Simulation summary

[DFT-r2SCAN] Ti3Rh2IrGa3 (space group P-62m): plasma energy = 2.67 eV, RMS Fermi velocity = 3.28 ×10⁵ m/s, ρ_0λ product = 23.4 ×10⁻¹⁶ Ω m², ω_p,min = 1.81 eV, largest principal value of ω_p = 3.84 eV, product of resistivity and electron mean free path along the most favourable axis = 11.3 ×10⁻¹⁶ Ω m²
[DFT-r2SCAN] tetragonal In2ZrSc (space group No. 123): plasma energy = 4.26 eV, RMS Fermi velocity = 5.19 ×10⁵ m/s, ρ_0λ product = 14.8 ×10⁻¹⁶ Ω m², ω_p,min = 3.51 eV, largest principal value of ω_p = 4.59 eV, product of resistivity and electron mean free path along the most favourable axis = 13.0 ×10⁻¹⁶ Ω m²
[DFT-r2SCAN] Rh2GaAs (space group P21/c): plasma energy = 3.90 eV, RMS Fermi velocity = 4.73 ×10⁵ m/s, ρ_0λ product = 16.2 ×10⁻¹⁶ Ω m², ω_p,min = 2.48 eV, largest principal value of ω_p = 5.30 eV, product of resistivity and electron mean free path along the most favourable axis = 9.31 ×10⁻¹⁶ Ω m²
[DFT-r2SCAN] orthorhombic GaAgMg14 (space group No. 38): plasma energy = 5.43 eV, RMS Fermi velocity = 8.20 ×10⁵ m/s, ρ_0λ product = 14.5 ×10⁻¹⁶ Ω m², ω_p,min = 5.24 eV, largest principal value of ω_p = 5.53 eV, product of resistivity and electron mean free path along the most favourable axis = 14.0 ×10⁻¹⁶ Ω m²